Calculated properties

The (101) surface of ThAsS (space group P4/nmm) (3.6 Å film) was studied in r2SCAN+D4, where its E_surf equals 1.07 J/m^2. Within GGA-PBEsol, Ni3Cu2Ga (space group Cmmm) is found to have an electronic DOS in a window of about ±0.2 eV centered on the Fermi energy of 0.572 states/eV per atom. Within PET-OMat-S (machine-learned potential), Nb2Pt5Ta2 (space group Immm) is found to have an aggregate shear-wave velocity V_S of 1.949 km s⁻¹ and a Debye characteristic temperature from elastic data of 256.4 K. Within GGA-PBEsol, Co_Au in L12 AuCu3 (space group Pm-3m) (1 in 8) (remark: doubtful) is found to have a net μ_spin per cell of 1.1 μB. Sc5InGaN7 (space group R3m) was studied in HSE, where its calculated maximum gap around the Fermi energy equals 1.369 eV and its calculated ε(lowest unoccupied) − ε(highest occupied) equals 1.369 eV. Within HSE, Ni4Rh5 (101) (space group I4/mmm) (6.6 Å film) is found to have an electronic DOS in a window of about ±0.2 eV centered on the Fermi energy of 0.394 states/eV per atom, a spin polarisation of the electronic states near the Fermi level of -29.55 % and a maximum atom-resolved spin moment of 1.272 μB. Within SevenNet-0 (machine-learned potential), CuAgIn2Te4 (space group Pm) is found to have a volume per atom of 33.2 Å3/atom. KAlSeS (space group C2) was studied in SCAN (remark: doubtful: it includes the strain energy of another functional's geometry), where its energy relative to the composition-weighted average of KAlS2 and KAlSe2 in their C2/c forms equals 4.227 meV/atom. Ca4Al3Si (space group Pmm2) was studied in r2SCAN+SOC, where its electronic DOS in a window of about ±0.4 eV centered on the Fermi energy equals 0.513 states/eV per atom. Within HSE, GaInK2Te4 (space group I-4) (remark: doubtful: two programs disagree under PBEsol) is found to have a lattice parameter c of 9.920 angstrom. Within r2SCAN+rVV10, AgAuPdSn (110) (space group F-43m) (13.8 Å film) (remark: doubtful: the cells may differ in a second way, such as a distortion that only some of them made, so their differences needn't come from the stated change) is found to have an E_surf of 1.02 J/m^2. Pb5Se4Te (100) (space group Immm) (8.7 Å film) was studied in BEEF-vdW, where its IP equals 4.65 eV. Y4PtAu3 (space group Pmm2) was studied in r²SCAN, where its lattice constant a equals 3.755 angstrom, its b-axis length equals 4.616 angstrom and its lattice parameter c equals 10.79 angstrom. Experiment gives CdSnO3 (R-3) a band gap of 3.07 eV (ilmenite). Within optB88-vdW, ilmenite CdSnO3 (space group R-3) is found to have a calculated maximum gap around the Fermi energy of 1.196 eV and a calculated ε(lowest unoccupied) − ε(highest occupied) of 1.196 eV. Within r²SCAN, Cu_Ag^{0} (site 1 of 3) in Ag3CuIn8 (space group P422) (24-atom cell, from the pure elements) is found to have a formation energy of 0.02 eV. TiV (space group P4/nmm) was studied in HSE, where its calculated band-gap energy equals 0.00 eV.